Compound	Symmetry	Case	Method	Remark	Result
elementary step CO2* → CO* + O* at the Si/Ti-terminated (0001) surface of Ti5Si3	-	-	harmonic transition-state theory on optB88-vdW//rev-vdW-DF2	the same calculation in rev-vdW-DF2 missed its lab check on barriers; the program warned about an electronic state; an adsorbed atom has sunk below the surface; the saddle is mainly another motion than the bond's breaking	log10 of the backward rate constant in s⁻¹ (300 °C, per site at unit coverages) -19.1
gas-phase reaction of Ru(CH2CHCH2)2 with Si2H6 giving the oxidative-addition product Ru(CH2CHCH2)2(SiH3)2	-	-	ωB97X-D3(BJ)	-	Si-Si distance (broken bond, in the product) 2.99 Å; Si-Si Mayer bond order (broken bond, in the product) 0.11; Ru-Si distance (shorter new bond in the product) 2.31 Å; Ru-Si Mayer bond order (shorter new bond in the product) 0.98; Ru-Si distance (longer new bond in the product) 2.35 Å; Ru-Si Mayer bond order (longer new bond in the product) 0.82
O-site Cl in amorphous In-Ga mixed oxide ([In]:[Ga] = 3:1)	-	-	DFT-HSE06	a learned potential made the glass; not checked against measurements; the sites that gave a value needn't be typical	standard deviation over sites of the reaction energy of filling the O vacancy (from ½Cl2, charge 0 when empty and +1 when filled, Fermi level at the conduction band minimum) 0.39 eV
AbC AcB-stacked PtSSe on ZrS2, with PtSSe ordered Se-Pt-S from the bottom	-	stacking listed bottom to top, anions in uppercase, layers strained to a common in-plane lattice constant	HSE06 on r2SCAN+rVV10 geometries	not checked against measurements	valence band maximum relative to the vacuum above (at 0.41 of the way from Γ to K) -6.971 eV; share of the valence band maximum on layer 1 from the bottom 2 %; share of the valence band maximum on layer 2 from the bottom 98 %; conduction band minimum relative to the vacuum above (at M) -5.927 eV; share of the conduction band minimum on layer 1 from the bottom 99 %; share of the conduction band minimum on layer 2 from the bottom 1 %
adsorbed Pt monomer on compressively strained Al(111) (1.5%, biaxial)	-	-	transition-state theory on PBEsol with r2SCAN+rVV10's prefactor	not checked against measurements	rate per path of hopping in the easiest direction (25 °C) 6.6e+10 s⁻¹
amorphous HfO2 with 6.7 OH per nm²	-	N atom (bonded to 2 C and Si, and to Hf of the surface) of intact adsorbed SiH2(NMe2)2, coverage 0.84 per nm²	r2SCAN on r2SCAN+rVV10 geometries	one small patch, and a learned potential made the glass	Bader charge of N (ground state) -1.50 e; Bader charge of N (with the core hole, counting its charge) -1.32 e; adsorbate's gain of Bader electrons with the core hole (which overstates the charge transfer) 0.14
bare AlN(10-10) surface	-	gain peak (mostly the rock of CH3 bonded to N; the 2nd highest in wavenumber of 3 such) in the infrared difference spectrum (after less before, reacting groups only, field normal to the surface, 20 cm-1 line width) of the step Hf(NMe2)4 → Hf(NMe2)3* + NMe2*, computational cell 0.9 nm² in area	r2SCAN+rVV10	the product may have lower forms	harmonic wavenumber 1223 cm-1
gaseous LaCl3	-	name: lanthanum trichloride	binary-encounter-Bethe (BEB) theory on G0W0 levels//ωB97X-D3(BJ)	not checked against measurements	total electron-impact ionization cross section at 100 eV 15.1 Å²; total electron-impact ionization cross section at 200 eV 11.5 Å²; total electron-impact ionization cross section at 500 eV 6.52 Å²; total electron-impact ionization cross section at 1000 eV 3.89 Å²
AlAs (aluminum arsenide)	-	(Vac(Al)–H(i)) defect complex, minimum-energy configuration at every charge state	DD-r2SCAN	the spin is unsure; not checked against measurements	transition level above valence band (0/-1) 0.79 eV; pressure coefficient of the transition level's height above the valence band (0/-1) -16 meV/GPa; pressure coefficient of the transition level's depth below the conduction band (0/-1) -3 meV/GPa
CH2CHCHC_ads on cobalt (0001)	-	-	rev-vdW-DF2	-	net Bader charge on the adsorbate -0.77 e; work function change on adsorption (one adsorbate per 0.85 nm²) -0.68 eV; highest harmonic wavenumber of the adsorbate 3034 cm-1
the reaction CH3C(CH2)N* → CH3C(CH)N* + H* on Al/Cu-terminated θ-CuAl2(101)	-	-	optB88-vdW//rev-vdW-DF2	not checked against measurements; the surface itself rearranges	reaction energy (each species adsorbed separately) -0.14 eV
amorphous gallium-zinc oxide (1:2 Ga:Zn)	-	Ga atom (with a share of the trapped electrons; neighbours O at 1.86, 1.87 and 1.89 Å; nearest metal Ga at 2.62 Å; 1.69 Å from the defect) at an O vacancy (charge 0; the missing O was bonded to 3 Ga and 1 Zn; nearest metals Ga at 1.6 Å, Ga at 1.7 Å, Ga at 2.1 Å, Zn at 2.4 Å and Ga at 3.1 Å)	DFT-r2SCAN	such values missed their lab check; a learned potential made the glass	quadrupole coupling C_Q of ⁷¹Ga 10.1 MHz; field-gradient asymmetry η 0.64
Sn-doped polar orthorhombic HfO2 (Pca2₁) with Sn on 6.25% of cation sites	-	(001)-oriented film at +2% biaxial strain, single Hf30Sn2O64 special quasirandom structure	r2SCAN+rVV10	-	mean bond length of Sn 2.098 Å
one adsorbed cobalt atom at a step with a triangular microfacet (B type) on the (0001) surface of zirconium	-	-	transition-state theory on RPBE with PBEsol's prefactor	the same calculation in r2SCAN+rVV10 missed its lab check on barriers; the program warned about an electronic state; functionals disagree on its spin; the slab's magnetism may be an artefact	rate per path of hopping on the terrace (25 °C) 8e+07 s⁻¹; rate per path of hopping on the terrace (100 °C) 7.2e+08 s⁻¹; rate per path of hopping on the terrace (250 °C) 8.8e+09 s⁻¹; rate per path of hopping on the terrace (400 °C) 3.5e+10 s⁻¹
InN (P63mc) with C on 6.25% of the In sites (2.0×10²¹ cm⁻³)	-	periodic array of neutral dopants, at the undoped r2SCAN lattice, site symmetry m, no spin-orbit coupling	TASK on r2SCAN geometries	not checked against measurements; the host is distorted throughout the cell	Fermi level above the conduction band edge (undoped host with as many electrons in jellium) 2.095 eV
diffusion of the pair of substitutional Cl and a vacancy on N sites along the (11-22) twin boundary in WC-type TaN	-	-	DFT-PBEsol	not checked against measurements; not relaxed in its magnetic state	migration barrier in the easiest direction minus the bulk's -0.63 eV; migration barrier in the easiest direction minus the bulk's, plus the segregation energy -5.64 eV
Ru(acac)2(CO)2 adsorbed on Al/Ru-terminated RuAl(110)	-	acac: acetylacetonate	detailed balance with unit sticking on rev-vdW-DF2	this method missed its lab check on binding energies	log10 of the desorption rate constant in s⁻¹ (200 °C) -11.7; log10 of the desorption rate constant in s⁻¹ (300 °C) -5.8; log10 of the desorption rate constant in s⁻¹ (400 °C) -1.6
gas-phase insertion TS for CrO2Cl2 + SiF2 → CrO2(SiClF2)Cl	-	singlet pathway	ωB97X-D3(BJ)	-	Cr-Cl distance (breaking bond) 2.17 Å; Cr-Cl Mayer bond order (breaking bond) 0.91; Cr-Si distance (forming bond) 3.02 Å; Cr-Si Mayer bond order (forming bond) 0.28; Si-Cl distance (forming bond) 2.78 Å; Si-Cl Mayer bond order (forming bond) 0.21
BiSbTe3	P2/m, monoclinic	point defect Pd(Bi), alloy with an ordered atomic arrangement	DD-RSH-CAM	a charge may not be stable; this method missed its lab check	lowest stable charge -3 e
MgO (magnesia)	-	(F(O)–F(O)) defect complex, charge +1, spin 1/2, about D2h symmetry, nucleus: O with 6 Mg at 2.09 to 2.12 Å, 3.64 Å from the atom with the most spin, mean of 8 alike	DD-PBE0 on HSE06 geometries	this charge is never the stable one; the sign means little, as η is near 1	quadrupole coupling eQVzz/h of ¹⁷O -0.20 MHz
Si,Ce co-doped antipolar orthorhombic Pbca Hf0.5Zr0.5O2 with 3.12% Si and 3.12% Ce on the cation sites	-	zero pressure, one Hf15Zr15SiCeO64 SQS	DFT (LDA)	not checked against measurements	computed band gap (counting any defect levels) 2.1 eV
bare (111)-oriented Ir	-	band of the antisymmetric Mo-F stretch of F bonded to Mo (the lower in wavenumber of 2 such; one mode per cell) at the reacting site after the step MoF6 → MoF5* + F*, computational cell 1.0 nm² in area	r2SCAN+rVV10	such values missed their lab check in r2SCAN+rVV10; the product may have lower forms	harmonic wavenumber 643 cm-1
adsorbate-free Cu (100) facet	-	N atom (in H3N2; bonded to H and N, and to 2 Cu of the surface) of the adsorbed product of the step N2H4 → NHNH2* + H* (N2H4 dissociates at a bond to H), surface coverage 0.99 nm⁻²	r2SCAN ΔSCF on r2SCAN+rVV10 geometries	not checked against measurements; the product may have lower forms	core-level N 1s binding-energy shift (relative to N bonded to 2 H and N in gaseous N2H4, after adding the adsorbate-free surface's work function) -2.66 eV; initial-state part of the N 1s shift (relative to N bonded to 2 H and N in gaseous N2H4, after adding the adsorbate-free surface's work function) 1.30 eV; final-state (screening) part of the N 1s shift (relative to N bonded to 2 H and N in gaseous N2H4, after adding the adsorbate-free surface's work function) -3.96 eV
SiH2Cl adsorbed on Ni/Si-terminated NiSi(111) precovered with 1.9 dmap per nm²	-	1.54 nm² cell, dmap: 1-dimethylamino-2-propoxide	optB88-vdW//rev-vdW-DF2	the same calculation in rev-vdW-DF2 missed its lab check on clean surfaces; the layer has a lower arrangement that the search missed	formation energy (against SiH4(g), HCl(g) and H2(g)) -1.81 eV
Ta5N6	P63/mcm, hexagonal	point defect Vac(Ta) (q = 0), most stable Ta vacancy, Ta chemical potential set to that of the pure element	r2SCAN+rVV10 on rescaled r2SCAN geometries	not checked against measurements; the real crystal is probably full of vacancies, unlike this ideal one	defect formation energy 0.0 eV
A-type lanthana	-	(N(O)–Zr(La)) defect complex, charge +3, spin 1/2, on the O site with 4 La at a mean 2.39 Å, about C1 symmetry, nucleus: La with 7 O at 2.31 to 2.94 Å and 1 N at 2.70 Å, 2.7 Å from the atom with the most spin	DD-PBE0 on HSE06 geometries	the isotropic part lacks core polarization	isotropic ¹³⁹La hyperfine coupling a 31.0 MHz; axial ¹³⁹La hyperfine coupling b (A∥ = a + 2b) 14.1 MHz
(Ca, Si) co-doped layered hexagonal Al0.75Sc0.25N with 2.08% Ca and 2.08% Si on the cation sites, layers held flat	-	zero pressure, one Al34Sc12SiCaN48 SQS	r2SCAN+rVV10	-	effective coordination number of Al 4.6; mean bond length of Al 1.972 Å; effective coordination number of Sc 4.8; mean bond length of Sc 2.103 Å; effective coordination number of Ca 4.9; mean bond length of Ca 2.217 Å
alpha-Al2O3	R-3c	C on Al's site next to Zr on Al's site, charge -1, spin 1/2, about C1 symmetry, nucleus: Al with 6 O at 1.81 to 1.97 Å, 2.68 Å from the atom with the most spin	DD-PBE0 on HSE06 geometries	this charge is never the stable one	quadrupole coupling eQVzz/h of ²⁷Al -2.92 MHz; net spin on the atom (in its Voronoi cell) 0.013 electrons
tetragonal STO	-	point defect Cr(Ti), M_tot = 1 μ_B at q = +1, M_tot = 2 μ_B at q = 0	HISS	the carrier changes its orbital on the way; depends on the cell's size; may include a distortion of the host itself; from an extrapolated curve; such barriers missed their lab check, and real ones can be far lower	classical capture barrier from the configuration-coordinate curves (hole capture at charge 0) 0.03 eV
F occupying the oxygen site in amorphous 2:1:3 In-Ga-Zn oxide	-	site of an O atom bonded in the pristine cell to Ga at 1.84 Å, Zn at 2.00 Å, Ga at 2.15 Å, In at 2.18 Å	DFT-r2SCAN	a learned potential made the glass; not checked against measurements; one site in one model	Fermi level, counted upwards from the conduction band minimum, at which the ion takes two electrons and parts into a neutral O vacancy and a distant ion (charge +1) 0.71 eV
TiSi2 (titanium disilicide)	Cmcm, orthorhombic	gold impurity atoms dissolved, chemical-potential range limited by precipitation of the pure elements or by vacancies forming spontaneously, without other compounds as competing phases	RPBE on r2SCAN geometries	the same calculation in r2SCAN missed its lab check	equilibrium activation energy of diffusion by Si vacancies, from its most stable site (Ti-rich) 1.08 eV; equilibrium activation energy of diffusion by Si vacancies, from its most stable site (Si-rich) 1.77 eV
amorphous indium-gallium oxide (1:1 In:Ga)	-	Ga atom (bonded to 4 O; 2.43 Å from the defect) at interstitial H (charge +1; as a hydroxyl; nearest metals Ga at 2.4 Å, Ga at 2.5 Å, Ga at 2.5 Å, Ga at 2.6 Å and In at 3.2 Å)	LAK on r2SCAN geometries	such values missed their lab check; a learned potential made the glass	quadrupole coupling C_Q of ⁷¹Ga 27.8 MHz